Calculated properties

Q: What does LDA give for monoclinic hafnium(IV) oxide (space group P2₁/c, monoclinic) (remark: doubtful: it includes the strain energy of another functional's geometry)?
A: The energy per atom referenced to the Pca21 structure is -16.25 meV atom⁻¹.